First-principles data

r²SCAN+rVV10 run on SnSr3S4 (space group I4/mmm, #139) finished: mean Bader basin volume (Sr) = 18.6 Å³, mean Bader basin volume (Sn) = 24.0 Å³, mean Bader basin volume (S) = 33.1 Å³
r2SCAN run on Au4Y3Ge2 (space group C2/m, #12) finished: absorption of a small sphere in water (400 to 700 nm) = 21 μm²/μm³, absorption of a small sphere in water (700 to 1350 nm) = 4.6 μm²/μm³